Computed values

r2SCAN run on α-quartz SiO2 (space group P3221), Sn on Si's site next to interstitial F, charge -1, atom: Sn with 4 O at 1.95 to 1.99 Å and 1 F at 1.99 Å, part of the defect finished: Bader charge of Sn (ground state) = 2.60 e
r2SCAN+rVV10 run on single Sn adatom on freestanding graphene with a four-atom hole (one C and its three neighbours) passivated by one H per rim atom (6 rim atoms), at its final position after adsorption finished: Bader charge of Sn = 0.95 e, Hirshfeld moment of Sn = 0.00 μB, net spin moment = 0 μB, shortest Sn-C distance = 2.30 Å
r2SCAN run on WSi2 (space group #139), Sn substituting for W finished: Bader charge of Sn = 0.50 e, magnetic moment of Sn = 0.0 μB, relaxation volume = 11.5 Å³, shortest Sn-Si distance = 2.72 Å, shortest Sn-W distance = 3.20 Å
r2SCAN run on rutile SnO2 (space group #136), Rh substituting for Sn, charge -1, atom: Sn with 6 O at 2.04 to 2.09 Å, 3.2 Å from the defect finished: Bader charge of Sn (ground state) = 2.56 e, change in the Bader charge of Sn (from the perfect crystal) = -0.02 e
r2SCAN run on Sn substituted at the Cu position in non-crystalline Cu50Ta50, unweighted average over sites (remark: a learned potential made the glass) finished: Bader charge of Sn = -0.33 e, Bader volume of Sn = 19.0 Å³, magnetic moment of Sn = 0.0 μB, distance from Sn to its nearest atom = 2.51 Å
r2SCAN run on TiAlN2 (space group #141), Sn substituting for N, ordered phase of the alloy finished: Bader charge of Sn = -1.58 e, magnetic moment of Sn = 0.0 μB, relaxation volume = 25.1 Å³, shortest Sn-Al distance = 2.30 Å, shortest Sn-Ti distance = 2.35 Å, shortest Sn-N distance = 2.91 Å
r2SCAN run on wurtzite ZnO, complex of Sn substituting for Zn and an interstitial H atom, charge +1, atom: Sn with 3 O at 2.09 to 2.10 Å, part of the defect finished: Bader charge of Sn (ground state) = 1.42 e